Calculated properties

PBEsol run on Lu7InO12 (#6) (remark: without LO-TO splitting) finished: highest zone-center phonon frequency = 613 cm-1
PBEsol run on CSi7 (#38) finished: density of states within about 0.2 eV of the Fermi level = 0.110 states/eV per atom